Within transition-state theory on optB88-vdW//r2SCAN+rVV10, the reaction O-H* + HfCp(NMe2)3 → O-Hf(C5H5)(NMe2)2* + HNMe2 (HfCp(NMe2)3 = (cyclopentadienyl)tris(dimethylamido)hafnium) at a full inhibitor layer of 1-hexyne (bound by BuCCH + OH* → C6H9* + H2O; 5.0 per nm²), less one molecule per cell, on a-HfO₂ with an OH site density of 6.7 sites/nm² (1.19 nm² periodic slab, gas held at 10 Pa) (remark: not checked against measurements; from a constrained structure, not a true saddle; one patch of a glass that a learned potential made; with estimated vibrations) is found to have an Arrhenius activation energy at 250 °C, relative to the adsorbed state of 3.66 eV, a log k (base 10, k in s⁻¹) for the surface reaction from the adsorbed state at 250 °C of -27.2 and a log10 of the reaction probability per surface collision at 250 °C of -36.3.

The reaction HfCp(NMe2)3 → C11H22HfN3* + H* (by C-H scission; HfCp(NMe2)3 = (cyclopentadienyl)tris(dimethylamido)hafnium) on clean (100) surface of copper (1.01 nm² periodic slab, gas held at 10 Pa) was studied in transition-state theory on r2SCAN+rVV10 (remark: this method missed its lab check on sticking probabilities; crowded by its periodic images; the adsorbed molecule has a nearly broken bond), where its Arrhenius activation energy at 250 °C, relative to the adsorbed state equals 1.10 eV, its log10 of the pre-exponential factor for the reaction from the adsorbed state in s⁻¹ at 250 °C equals 10.3 and its log k (base 10, k in s⁻¹) for the surface reaction from the adsorbed state at 250 °C equals -0.3.

Within transition-state theory on rev-vdW-DF2//r2SCAN+rVV10, the reaction Mo(CO)6 → Mo(CO)5* + CO on α-cristobalite SiO₂(101) (Si-H coverage 4.9 nm⁻²) (1.63 nm² periodic slab, gas held at 10 Pa) (remark: this method missed its lab check on sticking probabilities; a lower path may exist; the saddle may be that of another motion) is found to have an Arrhenius activation energy at 250 °C, relative to the adsorbed state of 1.60 eV, a log k (base 10, k in s⁻¹) for the surface reaction from the adsorbed state at 250 °C of -2.0, a log10 of the backward rate constant (s⁻¹) at 250 °C of 8.3 and a log10 of the reaction probability per surface collision at 250 °C of -16.4.

Within transition-state theory on r2SCAN+rVV10, the reaction [C6H6N]* + NiCp2 → C5H5* + [C6H6N]Ni(C5H5) (NiCp2 = bis(cyclopentadienyl)nickel) at a full inhibitor layer of aniline (bound by aniline → C6H6N* + ½ H2; 4.5 per nm²) on TiN(100) (clean surface) (1.78 nm² periodic slab, gas held at 10 Pa) (remark: not checked against measurements; a structure isn't fully relaxed; from a constrained structure, not a true saddle; its electronic state is in doubt; with estimated vibrations) is found to have an Arrhenius activation energy at 250 °C, relative to the adsorbed state of 4.31 eV, a log10 of the pre-exponential factor for the reaction from the adsorbed state in s⁻¹ at 250 °C of 12.9 and a log k (base 10, k in s⁻¹) for the surface reaction from the adsorbed state at 250 °C of -28.6.

The reaction Hf(NMe2)4 → C8H23HfN4* + H* (by C-H scission; Hf(NMe2)4 = tetrakis(dimethylamido)hafnium) at a full inhibitor layer of benzoic acid (bound by PhCOOH → C7H5O2* + ½ H2; 2.0 per nm²) on bare W(110) (1.48 nm² cell, gas at 10 Pa) was studied in transition-state theory on optB88-vdW//r2SCAN+rVV10 (remark: not checked against measurements; with estimated vibrations), where its Arrhenius activation energy at 250 °C, relative to the adsorbed state equals 0.66 eV, its log k (base 10, k in s⁻¹) for the surface reaction from the adsorbed state at 250 °C equals 2.1, its log10 of the backward rate constant (s⁻¹) at 250 °C equals 4.5 and its log10 of the reaction probability per surface collision at 250 °C equals -7.8.

Within transition-state theory on HSE06-D3(BJ)//r2SCAN+rVV10, the reaction O-H* + MoO2Cl2 → O-MoO2Cl* + HCl at a full inhibitor layer of butanethiol (bound by BuSH + OH* → C4H9S* + H2O; 5.7 per nm²), less one molecule per cell, on OH-covered wurtzite CoO(0001) (5.7 bridging OH/nm²) as a model for the native oxide on Co (1.40 nm² periodic slab, gas held at 10 Pa) (remark: not checked against measurements; from a constrained structure, not a true saddle; its electronic state is in doubt; the top may be a constrained point on the way into the layer; with estimated vibrations) is found to have an Arrhenius activation energy at 400 °C, relative to the adsorbed state of 0.39 eV, a log k (base 10, k in s⁻¹) for the surface reaction from the adsorbed state at 400 °C of 9.2 and a log10 of the reaction probability per surface collision at 400 °C of -5.0.

The reaction Ru(acac)(CO)2* + H2 → RuH(CO)2* + Hacac on amorphous Si3N4 with 4.3 NH2 and 4.3 NH per nm², carrying the product of N-H* + Ru(acac)2(CO)2 → N-Ru(acac)(CO)2* + Hacac (2.33 nm² periodic slab, gas held at 10 Pa) was studied in transition-state theory on ωB97M-V//r2SCAN+rVV10 (remark: not checked against measurements; its edge-sharing tetrahedra may be unusually reactive; one patch of a glass that a learned potential made; the precursor's own reaction is doubtful; the slab has a lower form), where its Arrhenius activation energy at 250 °C, relative to the adsorbed state equals 1.21 eV, its log k (base 10, k in s⁻¹) for the surface reaction from the adsorbed state at 250 °C equals 0.9, its log10 of the backward rate constant (s⁻¹) at 250 °C equals 6.4 and its log10 of the reaction probability per surface collision at 250 °C equals -9.5.

Within transition-state theory on optB88-vdW//r2SCAN+rVV10, the reaction [C2H5S]* + Mo(CO)6 → [C2H5S]Mo(CO)5* + CO at a full inhibitor layer of diethyl sulfide (bound by Et2S → C2H5S* + C2H5*; 2.6 per nm²) on clean (110) surface of molybdenum (1.54 nm² periodic slab, gas held at 10 Pa) (remark: not checked against measurements; from a constrained structure, not a true saddle; with estimated vibrations) is found to have an Arrhenius activation energy at 250 °C, relative to the adsorbed state of 1.04 eV, a log k (base 10, k in s⁻¹) for the surface reaction from the adsorbed state at 250 °C of -1.0, a log10 of the backward rate constant (s⁻¹) at 250 °C of 9.2 and a log10 of the reaction probability per surface collision at 250 °C of -12.2.

The reaction Cl* + SiH3Cl → H* + SiH2Cl2 on Cl-terminated Si₀.₅Ge₀.₅(100)-(2×1) (one Cl per dimer atom) (1.22 nm² periodic slab, gas held at 10 Pa) was studied in transition-state theory on optB88-vdW//r2SCAN+rVV10 (remark: r2SCAN+rVV10 missed its lab check on sticking probabilities; one random arrangement of the alloy), where its Arrhenius activation energy at 250 °C, relative to the adsorbed state equals 1.35 eV, its log k (base 10, k in s⁻¹) for the surface reaction from the adsorbed state at 250 °C equals -2.0, its log10 of the backward rate constant (s⁻¹) at 250 °C equals 0.6 and its log10 of the reaction probability per surface collision at 250 °C equals -15.2.

Within transition-state theory on optB88-vdW//r2SCAN+rVV10, the reaction HfCp2Me2 → C12H15Hf* + H* (by C-H scission; HfCp2Me2 = bis(cyclopentadienyl)dimethylhafnium) at a full inhibitor layer of aniline (bound by aniline → C6H6N* + ½ H2; 1.9 per nm²), less one molecule per cell, on clean (0001) surface of ruthenium (1.57 nm² periodic slab, gas held at 10 Pa) (remark: not checked against measurements; with estimated vibrations) is found to have an Arrhenius activation energy at 250 °C, relative to the adsorbed state of 0.48 eV, a log k (base 10, k in s⁻¹) for the surface reaction from the adsorbed state at 250 °C of 8.5, a log10 of the backward rate constant (s⁻¹) at 250 °C of 3.7 and a log10 of the reaction probability per surface collision at 250 °C of 0.0.

Within transition-state theory on rev-vdW-DF2//r2SCAN+rVV10, the reaction [C4H9O3P]H* + MoCl5 → [C4H9O3P]MoCl4* + HCl at a full inhibitor layer of butylphosphonic acid (bound by BuPO3H2 → PC4H10O3* + ½ H2; 4.8 per nm²) on clean (111) surface of platinum (1.67 nm² periodic slab, gas held at 10 Pa) (remark: not checked against measurements; from a constrained structure, not a true saddle; the products lie above the transition state; with estimated vibrations) is found to have an Arrhenius activation energy at 400 °C, relative to the adsorbed state of 0.64 eV, a log k (base 10, k in s⁻¹) for the surface reaction from the adsorbed state at 400 °C of 8.4 and a log10 of the reaction probability per surface collision at 400 °C of -6.4.